DFT (LDA) run on 1T-SiTe2 in P-3m1, -2.4% uniaxial strain along [1-100] finished: density of states within about 0.2 eV of the Fermi level = 0.444 states/eV per atom, mean Fermi velocity = 5.814 10⁵ m/s, energy relative to the unstrained cell = 2.996 meV/atom, uniaxial stress, positive in tension = -1.201 GPa
rSCAN run on V2Pb in I4/mmm, in the V2Sn lattice finished: density of states within about 0.2 eV of the Fermi level = 0.608 states/eV per atom, mean Fermi velocity = 3.089 10⁵ m/s
DFT-r2SCAN run on Sc2NbB6 in P6/mmm, shear strain of +1.8% between the [11-20] and [1-100] directions finished: density of states within about 0.2 eV of the Fermi level = 0.176 states/eV per atom, energy relative to the unstrained cell = 2.575 meV/atom, shear stress = 4.788 GPa
DFT-HSE06 run on NiAs-type AlAs, ε_[0001] = +2%, uniaxial finished: density of states within about 0.2 eV of the Fermi level = 0.172 states/eV per atom, mean Fermi velocity = 6.636 10⁵ m/s, uniaxial stress, positive in tension = 2.735 GPa
DFT-r2SCAN run on Ti2TaCu in I4/mmm finished: density of states within about 0.2 eV of the Fermi level = 0.780 states/eV per atom
DFT (LDA) run on Ti4C2PSe in P-6m2 finished: density of states within about 0.2 eV of the Fermi level = 0.419 states/eV per atom
AM05 run on SrAg4 in I4/mmm, -0.8% biaxial strain in the (100) plane finished: density of states within about 0.2 eV of the Fermi level = 0.345 states/eV per atom, energy relative to the unstrained cell = 0.218 meV/atom, mean in-plane stress, positive in tension = -0.266 GPa
DFT (LDA) run on Ni2PdSn in Ama2, at 4 GPa finished: density of states within about 0.2 eV of the Fermi level = 0.526 states/eV per atom
HISS run on Mn6NiBi2 in P-62m finished: density of states within about 0.2 eV of the Fermi level = 0.149 states/eV per atom, largest spin moment on one atom = 4.605 μB
DFT-r2SCAN run on full-Heusler DyPd2Pb finished: density of states within about 0.2 eV of the Fermi level = 2.178 states/eV per atom, mean Fermi velocity = 1.458 10⁵ m/s, spin polarisation near the Fermi level = -77.93 %, largest spin moment on one atom = 4.689 μB
WC run on ZrTa3C4 in C2/m finished: density of states within about 0.2 eV of the Fermi level = 0.301 states/eV per atom
PBEsol+SOC run on Zr2CuAs2 in P6_3/mmc finished: density of states within about 0.2 eV of the Fermi level = 0.542 states/eV per atom
SCAN run on Mn2B in I4/mcm finished: density of states within about 0.2 eV of the Fermi level = 0.780 states/eV per atom
PBEsol+SOC run on YGaSn in P6/mmm finished: density of states within about 0.2 eV of the Fermi level = 0.463 states/eV per atom
vdW-DF-cx run on OsRuRh8 in P2/m finished: density of states within about 0.2 eV of the Fermi level = 1.173 states/eV per atom
DFT-PBEsol run on WTa5Al2 in P-4m2 finished: density of states within about 0.2 eV of the Fermi level = 1.299 states/eV per atom